AsGa2In4N5 (P3m1)
functional: DFT-LDA
theoretical bandgap: 0.00 eV

YbCo2Ga2 intermetallic (I4/mmm), under biaxial strain of -3% in the (001) plane
functional: GGA-PBEsol
remark: doubtful: the average over energy may be far from the value at the Fermi level itself, and can even change the other way
N(E) within ~0.2 eV of EF: 2.114 states/eV per atom

C2H4FNS (P-1)
functional: r²SCAN+D3(BJ)
remark: doubtful: two programs disagree under rev-vdW-DF2
V/N: 10.9 Å^3/atom

HfPtIn5 intermetallic (P4/mmm)
functional: GGA-PBEsol
lowest zone-center optical phonon frequency (negative if imaginary): 60.86 cm-1

Ag2Br2HgI2 (P1)
functional: r²SCAN
isotropic aggregate VS: 0.855 km s⁻¹
θD from the mean sound velocity: 87.59 K

Co6In5Al intermetallic (Cmmm)
functional: PBEsol+DMFT
largest lasting magnetic moment of any d shell in the paramagnetic regime: 0.353 μB
largest instantaneous d-shell moment m_inst: 1.409 μB
quasi-particle mass in units of the bare band mass: 1.784

CIn2S (I-42d)
functional: GGA-PBEsol
electron effective mass m*: 0.07 m_0

EuCu4P3 (europium copper phosphide) (P4/mmm)
functional: GGA-PBEsol
magnetic moment per atom: 0.83 Bohr magnetons per atom